Computed values

With the bands' velocities (r2SCAN, with PBEsol's spin-orbit correction), we obtain for Th5As4Te (R-3m) (spin-orbit: if heavy) an intraband plasma energy at the r2SCAN level of 3.55 eV.

With the bands' velocities (r2SCAN, with PBEsol's spin-orbit correction), we obtain for Zr10Al3Sb3 (P-62m) an intraband plasma energy at the r2SCAN level of 2.44 eV.

Calculations on Pt2RhGe (Fmmm) with r2SCAN yield an intraband plasma energy at the r2SCAN level of 3.15 eV, a ρ(300 K) for 8 nm × 8 nm wire from r2SCAN of 60.6 micro-ohm cm, an electrical resistivity due to phonon scattering at 77 K, calculated with Ziman's formula and the r2SCAN functional of 11.13 micro-ohm cm, an electron transport lifetime τ_tr at 300 K (Drude model, r2SCAN) of 8.3 fs, a temperature coefficient of the phonon-limited resistivity at 300 K in r2SCAN of 0.351 % per K and a r2SCAN electrical resistivity anisotropy ratio (max/min) of 1.49.

Calculations on B2 ScIr (Pm-3m) with r2SCAN yield an intraband plasma energy at the r2SCAN level of 3.55 eV, a ρ(300 K) for 8 nm × 8 nm wire from r2SCAN of 30.6 micro-ohm cm, an electrical resistivity due to phonon scattering at 77 K, calculated with Ziman's formula and the r2SCAN functional of 0.50 micro-ohm cm, an electron transport lifetime τ_tr at 300 K (Drude model, r2SCAN) of 121.5 fs, a temperature coefficient of the phonon-limited resistivity at 300 K of 0.371 % per K and a r2SCAN electrical resistivity anisotropy ratio (max/min) of 1.00.

With r2SCAN, we obtain for Zr2PS2 (R-3m) an intraband plasma energy at the r2SCAN level of 3.45 eV, a ρ(300 K) for 8 nm × 8 nm wire from r2SCAN of 84.0 micro-ohm cm, an electrical resistivity due to phonon scattering at 77 K, calculated with Ziman's formula and the r2SCAN functional of 18.15 micro-ohm cm, an electron transport lifetime τ_tr at 300 K (Drude model, r2SCAN) of 4.0 fs, a temperature coefficient of the phonon-limited resistivity at 300 K of 0.359 % per K and a r2SCAN electrical resistivity anisotropy ratio (max/min) of 15.10.

Calculations on Li4Mg (R-3m) with r2SCAN yield an intraband plasma energy at the r2SCAN level of 6.28 eV, a ρ(300 K) for 8 nm × 8 nm wire from r2SCAN of 20.3 micro-ohm cm, a Ziman resistivity ρ_e-ph at T = 77 K of 1.17 micro-ohm cm, an electron transport lifetime τ_tr at 300 K (Drude model, r2SCAN) of 13.4 fs, a temperature coefficient of the phonon-limited resistivity at 300 K in r2SCAN of 0.380 % per K and a r2SCAN electrical resistivity anisotropy ratio (max/min) of 1.06.

Calculations on W2AlB2 (P4/mbm) with the bands' velocities (r2SCAN, with PBEsol's spin-orbit correction) yield an intraband plasma energy at the r2SCAN level of 4.49 eV.

Calculations on Sn2Te2Se (R-3m) with the bands' velocities (r2SCAN, with PBEsol's spin-orbit correction) yield an intraband plasma energy at the r2SCAN level of 2.93 eV.

Calculations on Nb5Se2S2 (C2/m) with r2SCAN yield an intraband plasma energy at the r2SCAN level of 3.21 eV, a ρ(300 K) for 8 nm × 8 nm wire from r2SCAN of 106.8 micro-ohm cm, an electrical resistivity due to phonon scattering at 77 K, calculated with Ziman's formula and the r2SCAN functional of 18.14 micro-ohm cm, an electron momentum relaxation time at 300 K (Drude model) of 4.68 fs, a temperature coefficient of the phonon-limited resistivity at 300 K in r2SCAN of 0.358 % per K and a r2SCAN electrical resistivity anisotropy ratio (max/min) of 1.24.

Calculations on Tb6ScS8 (Fm-3m) with r2SCAN yield an intraband plasma energy at the r2SCAN level of 4.45 eV, a ρ(300 K) for 8 nm × 8 nm wire from r2SCAN of 39.3 micro-ohm cm, a Ziman resistivity ρ_e-ph at T = 77 K of 5.02 micro-ohm cm, an electron transport lifetime τ_tr at 300 K (Drude model, r2SCAN) of 8.4 fs, a temperature coefficient of the phonon-limited resistivity at 300 K in r2SCAN of 0.361 % per K and a r2SCAN electrical resistivity anisotropy ratio (max/min) of 1.00.

With r2SCAN, we obtain for YCuIn2 (I4/mmm) an intraband plasma energy at the r2SCAN level of 4.77 eV, a ρ(300 K) for 8 nm × 8 nm wire from r2SCAN of 30.9 micro-ohm cm, an electrical resistivity due to phonon scattering at 77 K, calculated with Ziman's formula and the r2SCAN functional of 3.21 micro-ohm cm, an electron transport lifetime τ_tr at 300 K (Drude model, r2SCAN) of 13.5 fs, a temperature coefficient of the phonon-limited resistivity at 300 K in r2SCAN of 0.347 % per K and a r2SCAN electrical resistivity anisotropy ratio (max/min) of 2.23.

With r2SCAN, we obtain for Hf5TaC6 (C2/m) an intraband plasma energy at the r2SCAN level of 4.75 eV, a ρ(300 K) for 8 nm × 8 nm wire from r2SCAN of 37.7 micro-ohm cm, an electrical resistivity due to phonon scattering at 77 K, calculated with Ziman's formula and the r2SCAN functional of 1.36 micro-ohm cm, an electron momentum relaxation time at 300 K (Drude model) of 15.4 fs, a temperature coefficient of the phonon-limited resistivity at 300 K in r2SCAN of 0.487 % per K and a r2SCAN electrical resistivity anisotropy ratio (max/min) of 1.08.

Calculations on Zr4CN3 (R-3m) with r2SCAN yield an intraband plasma energy at the r2SCAN level of 6.98 eV, a ρ(300 K) for 8 nm × 8 nm wire from r2SCAN of 26.2 micro-ohm cm, an electrical resistivity due to phonon scattering at 77 K, calculated with Ziman's formula and the r2SCAN functional of 1.47 micro-ohm cm, an electron momentum relaxation time at 300 K (Drude model) of 5.93 fs, a temperature coefficient of the phonon-limited resistivity at 300 K in r2SCAN of 0.437 % per K and a r2SCAN electrical resistivity anisotropy ratio (max/min) of 1.29.

Calculations on HoPtGa (Pnma) with r2SCAN yield an intraband plasma energy at the r2SCAN level of 4.29 eV, a ρ(300 K) for 8 nm × 8 nm wire from r2SCAN of 36.2 micro-ohm cm, an electrical resistivity due to phonon scattering at 77 K, calculated with Ziman's formula and the r2SCAN functional of 6.82 micro-ohm cm, an electron transport lifetime τ_tr at 300 K (Drude model, r2SCAN) of 8.0 fs, a temperature coefficient of the phonon-limited resistivity at 300 K of 0.345 % per K and a r2SCAN electrical resistivity anisotropy ratio (max/min) of 1.92.

Calculations on HfTi2C3 (Immm) with the bands' velocities (r2SCAN, with PBEsol's spin-orbit correction) yield an intraband plasma energy at the r2SCAN level of 3.55 eV.

With the bands' velocities (r2SCAN, with PBEsol's spin-orbit correction), we obtain for CaPt2Au4 (I4/mmm) an intraband plasma energy at the r2SCAN level of 4.01 eV.

Calculations on Zr3Tc2Zn (P4/mmm) with r2SCAN yield an intraband plasma energy at the r2SCAN level of 5.00 eV, a ρ(300 K) for 8 nm × 8 nm wire from r2SCAN of 31.7 micro-ohm cm, an electrical resistivity due to phonon scattering at 77 K, calculated with Ziman's formula and the r2SCAN functional of 3.31 micro-ohm cm, an electron transport lifetime τ_tr at 300 K (Drude model, r2SCAN) of 9.1 fs, a temperature coefficient of the phonon-limited resistivity at 300 K in r2SCAN of 0.361 % per K and a r2SCAN electrical resistivity anisotropy ratio (max/min) of 1.51.

Calculations on AlHf3N2 (P6_3/mmc) with the bands' velocities (r2SCAN, with PBEsol's spin-orbit correction) yield an intraband plasma energy at the r2SCAN level of 2.76 eV.

Calculations on CaLaSn2 (Amm2) with the bands' velocities (r2SCAN, with PBEsol's spin-orbit correction) yield an intraband plasma energy at the r2SCAN level of 2.41 eV.

With r2SCAN, we obtain for BaPd2SnAs (I4/mmm) an intraband plasma energy at the r2SCAN level of 4.36 eV, a ρ(300 K) for 8 nm × 8 nm wire from r2SCAN of 34.8 micro-ohm cm, an electrical resistivity due to phonon scattering at 77 K, calculated with Ziman's formula and the r2SCAN functional of 4.68 micro-ohm cm, an electron transport lifetime τ_tr at 300 K (Drude model, r2SCAN) of 10.7 fs, a temperature coefficient of the phonon-limited resistivity at 300 K of 0.348 % per K and a r2SCAN electrical resistivity anisotropy ratio (max/min) of 2.59.

Calculations on Th5Rh2 (C2/c) with r2SCAN yield an intraband plasma energy at the r2SCAN level of 2.77 eV, a ρ(300 K) for 8 nm × 8 nm wire from r2SCAN of 128.9 micro-ohm cm, an electrical resistivity due to phonon scattering at 77 K, calculated with Ziman's formula and the r2SCAN functional of 30.05 micro-ohm cm, an electron transport lifetime τ_tr at 300 K (Drude model, r2SCAN) of 4.8 fs, a temperature coefficient of the phonon-limited resistivity at 300 K in r2SCAN of 0.340 % per K and a r2SCAN electrical resistivity anisotropy ratio (max/min) of 1.39.

With the bands' velocities (r2SCAN, with PBEsol's spin-orbit correction), we obtain for Ta4Ni2N (Fd-3m) an intraband plasma energy at the r2SCAN level of 2.03 eV.

Calculations on Ni3PdSi4 (Pm) with r2SCAN yield an intraband plasma energy at the r2SCAN level of 5.13 eV, a ρ(300 K) for 8 nm × 8 nm wire from r2SCAN of 18.8 micro-ohm cm, a Ziman resistivity ρ_e-ph at T = 77 K of 1.55 micro-ohm cm, an electron transport lifetime τ_tr at 300 K (Drude model, r2SCAN) of 15.0 fs, a temperature coefficient of the phonon-limited resistivity at 300 K in r2SCAN of 0.383 % per K and a r2SCAN electrical resistivity anisotropy ratio (max/min) of 1.21.

Calculations on Zr4AlN2 (Cmcm) with r2SCAN yield an intraband plasma energy at the r2SCAN level of 3.27 eV, a ρ(300 K) for 8 nm × 8 nm wire from r2SCAN of 29.7 micro-ohm cm, an electrical resistivity due to phonon scattering at 77 K, calculated with Ziman's formula and the r2SCAN functional of 4.49 micro-ohm cm, an electron transport lifetime τ_tr at 300 K (Drude model, r2SCAN) of 11.1 fs, a temperature coefficient of the phonon-limited resistivity at 300 K in r2SCAN of 0.408 % per K and a ratio of the resistivity along the least conductive direction to that along the most conductive of 3.86.